Simulation summary

Calculations on the gas-phase reaction Hf(NMe2)3(OiPr) → Hf(NMe2)3(OH) + propene with ωB97M-V//PBE0-D3(BJ) (remark: not checked against measurements) yield a reaction enthalpy at 298 K of 69.0 kJ/mol, a Gibbs energy of reaction at 298 K and 1 bar of 13 kJ/mol, a Gibbs energy of reaction at 500 K and 1 bar of -29 kJ/mol and a Gibbs energy of reaction at 700 K and 1 bar of -70 kJ/mol. With rev-vdW-DF2, we obtain for Ru in place of one Ni atom in the top plane of the ferromagnetic Ni(111) surface (remark: this method missed its lab check on pure metals) a substitution energy (Ru taken from solid Ru, Ni returned to ferromagnetic solid Ni) of 0.56 eV and a segregation energy (from the like site 4.0 Å deep, negative if this site is favored) of 0.03 eV. Calculations on the W impurity on the (110) surface of molybdenum (Mo) [No. 229] (stepped (5 4 -1) surface without reconstruction, 11.5 Å terraces, step edges parallel to [1-11] and decorated with W adatoms 8.1 Å apart) with r²SCAN+rVV10 on rescaled PBEsol geometries yield a magnetic moment of W of 0.0 μB. With B3LYP-D4/C-PCM, we obtain for the aqueous oxidation of the Ge-Sn bond of GeH3-SnH3 (a cluster model of GeSn) by HO2⁻ (3 further explicit waters, etchant at 1 mol/L, one-step oxidation) (remark: this method missed its lab check) a Gibbs energy rise at 25 °C (between the two points that set ωB97M-V's barrier) of 98.6 kJ/mol. Calculations on an O atom (neighbours Zn at 2.04 Å (which has 4 O), In at 2.15 Å (6 O), In at 2.18 Å (6 O), In at 2.41 Å (6 O)) in amorphous In-Zn oxide (In:Zn = 1:1) (defect-free, quenched sample 4, 1 eV broadening, energy scale calibrated to ZnO's measured peak) with LAK with a full core hole on r²SCAN geometries (remark: not checked against measurements; a learned potential made the glass) yield a peak cross-section of the O K-edge absorption (1st of 2 peaks) of 1.15 Mb and a peak cross-section of the O K-edge absorption (2nd of 2 peaks) of 0.61 Mb. With transition-state theory on rev-vdW-DF2//r²SCAN+rVV10, we obtain for the reaction OH* + aniline → NHPh* + H2O (surface group's replacement) on hydroxylated monoclinic ZrO2(-111) with 4.5×10¹⁴ cm⁻² bridging OH groups (1.33 nm² surface cell) (remark: not checked against measurements; the barrier may be largely the molecule's release from another site; the product isn't quite the equation's; the products lie above the transition state) a log10 of the rate constant of crossing the barrier in s⁻¹ (from the adsorbed state, 100 °C) of 10.4, a log10 of the rate constant of crossing the barrier in s⁻¹ (from the adsorbed state, 200 °C) of 10.9, a log10 of the rate constant of crossing the barrier in s⁻¹ (from the adsorbed state, 300 °C) of 11.1 and a log10 of the rate constant of crossing the barrier in s⁻¹ (from the adsorbed state, 400 °C) of 11.3. With DFT (PBEsol), we obtain for anatase-type TiO2 with Sn occupying 4 of the Ti sites in 8 formula units (single SQS, zero stress, space group P2221, ideal anatase axes with a ≤ b) (remark: the same calculation in r2SCAN+rVV10 missed its lab check) a soft-mode frequency along a of 37 cm-1, a soft-mode frequency along b of 37 cm-1, a soft-mode frequency along c of 303 cm-1, a soft-mode share of the ionic permittivity along a of 0.40, a soft-mode share of the ionic permittivity along b of 0.40 and a soft-mode share of the ionic permittivity along c of 0.12. Calculations on the gas-phase dissociative electron attachment e⁻ + SiCl2(OMe2) → SiCl2⁻ + Me2O with CCSD(T)//ωB97X-D3(BJ) (remark: not checked against measurements) yield a thermochemical threshold energy at 0 K of -0.50 eV. With r²SCAN+rVV10//rev-vdW-DF2, we obtain for dissociation of adsorbed Rh(cyclo[CH2CHCHCHCHCH]) into Rh* and cyclo[CH2CHCHCHCHCH]* on Rh(211) (remark: the same calculation in rev-vdW-DF2 missed its lab check; the slab's lower magnetic state isn't used) an activation barrier from the adsorbed reactant of 0.65 eV. Calculations on a pair made of a Cu interstitial defect and Zn at a substitutional site in silicon (Si) (charge +1, spin 1, about C3v symmetry, nucleus: Cu with 1 Zn at 2.34 Å and 6 Si at 2.55 to 2.58 Å, part of the defect, 2.58 Å from the atom with the most spin) with DD-PBE0 on HSE06 geometries (remark: not checked against measurements; the ground state is unsure; probably depends on the cell's size) yield a quadrupole coupling eQVzz/h of ⁶³Cu of -0.20 MHz. With rev-vdW-DF2, we obtain for CCO on Ir(111) a shortest bond from adsorbate C to surface Ir of 2.06 Å, a C-C bond length within the adsorbate of 1.34 Å and a C-O bond length within the adsorbate of 1.16 Å. Calculations on the reaction O-H* + HfCl4 → O-HfCl3* + HCl at a full inhibitor layer of HCOOH (bound by HCOOH + OH* → CHO2* + H2O; 6.7 per nm²), less one molecule per cell, on amorphous HfO2 with 6.7×10¹⁴ OH/cm² (1.19 nm² supercell) with ωB97M-V//r²SCAN+rVV10 (remark: not checked against measurements; one patch of a glass that a learned potential made; other bonds change too) yield a reaction energy (from the separated reactants to the separated products) of -0.25 eV. Calculations on the aqueous-phase reaction of H2O with GeF3-GeH3 (Ge cluster model) that breaks the Ge-Ge bond (3 additional explicit water molecules, pure water, associative pathway, not the lowest one found) with PBE0-D3(BJ)/SMD//B3LYP-D4 (remark: this method missed its lab check; ωB97M-V's barriers for Ge and SiGe are far above those from measured etch rates) yield a Gibbs energy barrier at 25 °C (largest rise from the reactants or any minimum reached first) of 188.5 kJ/mol. Calculations on SiI4 adsorbed at the Ru/Si-terminated (110) face of CsCl-type RuSi with rev-vdW-DF2 (remark: a pose with a barely broken bond is lower; some starts fell apart, so it may be short-lived) yield a zero-point energy change on adsorption of 0.01 eV, a net Bader charge on the adsorbate of -0.01 e, a work function change on adsorption (one adsorbate per 0.97 nm²) of -0.59 eV and a highest harmonic wavenumber of the adsorbate of 371 cm-1. Calculations on an O atom (neighbours Ga at 1.99 Å (which has 5 O), In at 2.01 Å (4 O), Zn at 2.02 Å (4 O); 2.78 Å from the defect) at interstitial H (charge -1; as H on metal; nearest metals Zn at 1.6 Å, In at 2.5 Å, Zn at 2.7 Å, Zn at 3.0 Å and In at 3.1 Å) in amorphous InGaZnO4 with a low mass density of 4.75 g cm⁻³ with r²SCAN ΔSCF (remark: not checked against measurements; a learned potential made the glass; usually not the lowest form at this charge; includes a lasting rearrangement of the glass; without the cell's charged background, about 0.2 eV higher per unit of positive charge) yield a core-level O 1s binding-energy shift (relative to its element's mean in the defect-free film) of -1.04 eV. With harmonic transition-state theory on optB88-vdW//rev-vdW-DF2, we obtain for decomposition of adsorbed CH3C(CH)(CH3)NH2 to adsorbed CH3C(CH)CH3 and adsorbed NH2 on the Cu(111) surface (remark: the same calculation in rev-vdW-DF2 missed its lab check on barriers) a log10 of the forward rate constant in s⁻¹ (200 °C) of 2.8, a log10 of the forward rate constant in s⁻¹ (300 °C) of 4.7, a log10 of the forward rate constant in s⁻¹ (400 °C) of 6.1 and a log10 of the backward rate constant in s⁻¹ (300 °C, per site at unit coverages) of 3.9.